{"compound": "tetragonal CuAg₂AsSe₄", "space_group": "I4̄, no. 82", "method": "HSE06", "calculated least direct gap [eV]": 0.41, "calculated band gap with spin-orbit coupling [eV]": 0.35}
{"compound": "orthorhombic CoZrGe", "space_group": "Pnma, no. 62", "system": "(201) slab", "method": "r2SCAN", "surface energy [J/m²]": 2.01}
{"compound": "FeWN2", "space_group": "P63/mmc", "system": "(10-13) surface", "method": "r2SCAN", "surface energy [J/m²]": 2.43}
{"compound": "Sr5Ru8O24(O2)2", "space_group": "P-1", "method": "r2SCAN", "volume [Å³ per atom]": 14.1}
{"compound": "orthorhombic Hf₃CTe", "space_group": "Cmcm, no. 63", "method": "r2SCAN", "volume [Å³ per atom]": 18.1}
{"compound": "TlNbO3", "space_group": "P4mm", "method": "r²SCAN+rVV10", "net magnetic moment [μB per atom]": 0.00}
{"compound": "orthorhombic ordered W₀.₅Mo₀.₅Se₂", "space_group": "Ama2, no. 40", "method": "r²SCAN+rVV10", "net magnetic moment [μB per atom]": 0.00}
{"compound": "BiNbO4", "space_group": "C2/c", "method": "r2SCAN", "shear modulus [GPa]": 50, "Young's modulus [GPa]": 134}
{"compound": "Ca3CoAs4O14", "space_group": "C2", "method": "r²SCAN+U", "density [g/cm³]": 3.89, "energy above competing phases [meV/atom]": 16}
{"compound": "Ba2FePdCuZnAs4", "space_group": "Pccm", "method": "r2SCAN", "largest atomic moment [μB]": 3.01, "magnetisation [T]": 0.18, "size of the spin polarisation at Fermi level [%]": 38, "lead of parallel spins over the best other order [meV per magnetic atom]": 34}
{"compound": "ZnGeO₃ ilmenite", "method": "r2SCAN", "shear modulus [GPa]": 63, "Young's modulus [GPa]": 169}
{"compound": "orthorhombic RhTiSi", "space_group": "Pnma, no. 62", "system": "(110) slab", "method": "r2SCAN", "surface energy [J/m²]": 2.41}
{"compound": "triclinic SnAgF₆", "space_group": "P1̄, no. 2", "system": "(010) slab", "method": "HSE06, as a correction to r²SCAN+rVV10", "ionisation energy by HSE06 [eV]": 10.42}
{"compound": "Gd2S3-type Sc₂O₃", "method": "HSE06", "calculated least direct gap [eV]": 3.97, "expt.": "Sc2O3 (bixbyite, Ia-3): band gap = 6.3 eV"}
{"compound": "rhombohedral Sc₃LuO₆", "space_group": "R3, no. 146", "method": "r2SCAN", "shear modulus [GPa]": 85, "Young's modulus [GPa]": 220}
{"compound": "tetragonal Pt₄Pd₂CsSi₄", "space_group": "I4/mmm, no. 139", "system": "(001) slab", "method": "r2SCAN", "work function [eV]": 1.03}
{"compound": "tetragonal InScMg₁₂Li₂S₁₆", "space_group": "P4/mmm, no. 123", "method": "r2SCAN", "net magnetic moment [μB per atom]": 0.00}
{"compound": "orthorhombic Au₁₀Mg₂Ba₇", "space_group": "Immm, no. 71", "method": "r2SCAN", "density [g/cm³]": 8.66, "energy above competing phases [meV/atom]": 7, "cohesive energy [eV/atom]": 3.49, "states at Fermi level [per eV per atom]": 0.61}
{"compound": "Cu15Zn2Ga8Al7Te32", "space_group": "P1", "system": "no spin", "method": "HSEsol", "volume [Å³ per atom]": 26.8}
{"compound": "tetragonal Pd₄MnI", "space_group": "I4/mmm, no. 139", "method": "r2SCAN", "shear modulus [GPa]": 18, "Young's modulus [GPa]": 48}
{"compound": "rhombohedral Mo₂BaK₂O₈", "space_group": "R3̄m, no. 166", "method": "r2SCAN", "net magnetic moment [μB per atom]": 0.00}
{"compound": "monoclinic RuCeSr₂O₆", "space_group": "P2₁/c, no. 14", "method": "r2SCAN", "calculated band gap [eV]": 0.42}
{"compound": "trigonal Cd₅Mg₇O₁₂", "space_group": "P3̄m1, no. 164", "system": "gap: HSE06, wavelength: 589, thickness: 500", "method": "an independent-particle absorption spectrum (r²SCAN, shifted to HSE06's gap)", "calculated height of the onset of absorption above the band gap [eV]": 0.92, "refractive index at 589 nm": 2.08, "birefringence at 589 nm": 0.041}
{"compound": "triclinic Al₂BeSiO₆", "space_group": "P1̄, no. 2", "method": "r2SCAN", "shear modulus [GPa]": 139, "Young's modulus [GPa]": 342}
{"compound": "monoclinic Ta₂Ti₂O₉", "space_group": "C2/c, no. 15", "system": "(311̄) slab", "method": "r2SCAN", "surface energy [J/m²]": 1.12}
{"compound": "cubic Zn₅O₂F₆", "space_group": "P4₃32, no. 212", "method": "HSE06", "volume [Å³ per atom]": 12.7}
{"compound": "ZrTe3O8", "space_group": "Ia-3", "method": "HSE06", "calculated least direct gap [eV]": 5.08, "calculated band gap with spin-orbit coupling [eV]": 4.92}
{"compound": "monoclinic Gd₂LiSiB₃O₁₀", "space_group": "Pc, no. 7", "method": "HSE06", "calculated band gap [eV]": 6.91}
{"compound": "Na5Al32Ge4", "space_group": "P-4m2", "method": "r²SCAN+rVV10", "density [g/cm³]": 2.89, "energy above competing phases [meV/atom]": 36, "cohesive energy [eV/atom]": 3.50, "states at Fermi level [per eV per atom]": 0.33}
{"compound": "orthorhombic In₂Ca₃P₄", "space_group": "Pnnm, no. 58", "method": "HSE06", "calculated band gap [eV]": 1.48}
{"compound": "perovskite HfCaS₃", "method": "r²SCAN+rVV10", "formation energy [eV per atom]": -2.06}
{"compound": "cubic AlY₄Se₃", "space_group": "Pm3̄m, no. 221", "method": "r2SCAN", "volume [Å³ per atom]": 24.8}